DFT (PBEsol) predicts that LaGaSe2 [Pm] has an average electron effective mass of 0.46 mₑ. RS-DDH gives MgGa<sub>2</sub>GeN<sub>4</sub> [#121] (-1.5% uniaxial strain along [001]) a computed band-gap energy of 3.72 eV. PBEsol+DMFT predicts that TiTeHBr [#160] (on the lattice of ZrTeHBr) has a largest screened d-shell local moment in the paramagnetic phase of 0.000 μ_B and a max. instantaneous d moment of 1.540 μ_B. hybrid DFT (HSE06) predicts that AgCuAl [#187] has a ΔE<sub>f</sub> of -0.07 eV/atom. hybrid DFT (HSE06) predicts that KBaSeBr [#123] (on the lattice of KBaSeCl) has a computed lowest direct bandgap of 3.186 eV. WC gives SrZnCdF<sub>6</sub> [#149] a mean atomic volume of 15.4 Å^3/atom. rSCAN gives Li<sub>2</sub>CdSnS<sub>3</sub>Se [#8] (remark: doubtful: it includes the strain energy of another functional's geometry) a ΔE<sub>f</sub> of -1.00 eV/atom. hybrid DFT (HSE06) gives Sr<sub>2</sub>CdAu [#38] an average DOS within approximately ±0.2 eV of the Fermi level of 0.594 states/eV per atom and a ⟨v<sub>F</sub>⟩ of 4.749 10⁵ m/s. hybrid DFT (HSE06) gives InGa<sub>2</sub>AsSb<sub>2</sub> [#156] a min. optical phonon freq. at Γ (imag. as negative) of 38.17 1/cm. DFT (PBEsol) predicts that BaTl<sub>2</sub>Te<sub>4</sub> [#66] has an average DOS within approximately ±0.4 eV of the Fermi level of 0.160 states/eV per atom. DFT (PBEsol) predicts that Cd4HgS4Te [Imm2] (+1% biaxial strain in the (001) plane) has a min. optical phonon freq. at Γ (imag. as negative) of 28.18 1/cm. DFT (r2SCAN) predicts that VPtGa [#194] (remark: not the ground state; doubtful) has an average DOS within approximately ±0.2 eV of the Fermi level of 1.011 states/eV per atom. DFT (PBEsol) gives rock salt-derived Mg<sub>2</sub>NbN<sub>3</sub> [#12] a ΔE<sub>f</sub> of -1.12 eV/atom. SevenNet-0 (machine-learned potential) gives Al5P3BiSb [R3m] a mean atomic volume of 24.3 Å^3/atom. hybrid DFT (HSE06) gives MnFe<sub>2</sub>Al<sub>3</sub> [#123] (remark: doubtful: it relaxed to a cell whose proportions differ from the given one's by over 8%; without LO-TO splitting) a highest Γ-point phonon frequency of 351 1/cm. hybrid DFT (HSE06) gives B2 MoAl a mean atomic volume of 14.9 Å^3/atom. DFT (PBEsol) predicts that half-Heusler MgPtSb (-0.5% biaxial strain in the (110) plane) has an average DOS within approximately ±0.2 eV of the Fermi level of 0.410 states/eV per atom, a ⟨v<sub>F</sub>⟩ of 8.033 10⁵ m/s, a ΔE vs. the undeformed cell of 0.484 meV/atom and a mean biaxial stress (tension positive) of -0.787 GPa. DFT (PBEsol) predicts that TaW3Mo3Al [R3] has an electrical resistivity at 300 K of 46.0 μΩ-cm. DFT (r2SCAN) gives Zn<sub>4</sub>InGaO<sub>7</sub> [#194] (-1.2% biaxial strain in the (11-20) plane) a ΔE vs. the undeformed cell of 2.411 meV/atom and a mean biaxial stress (tension positive) of -2.702 GPa. hybrid DFT (HSE06) predicts that IrN2 [P21/c] (-1.2% biaxial strain in the (010) plane) has a min. optical phonon freq. at Γ (imag. as negative) of 187.4 1/cm. DFT (LDA) gives CaZnOTe [#186] a direction-averaged hole mass m<sub>h</sub> (harmonic mean) of 0.288 mₑ. DFT (PBEsol) gives Li2Be2PSb [P4mm] (remark: doubtful) a mean high-frequency relative permittivity of 10.17, an orientation-averaged phonon thermal conductivity at 300 K of 5.113 W m⁻¹ K⁻¹, a c-axis component of the lattice thermal conductivity tensor at 300 K of 3.292 W m⁻¹ K⁻¹, an isotopically pure lattice thermal conductivity κ<sub>pure</sub> at 300 K, averaged over x, y and z of 5.132 W m⁻¹ K⁻¹ and a directionally averaged long-wavelength refractive index of 3.189. DFT (PBEsol) gives AgCdIrH6 [F-43m] a static ε<sub>r</sub> of 33.4. hybrid DFT (HSE06) gives MgTl<sub>2</sub>SiTe<sub>4</sub> [#121] (-1.5% uniaxial strain along [100]) a mean atomic volume of 32.1 Å^3/atom.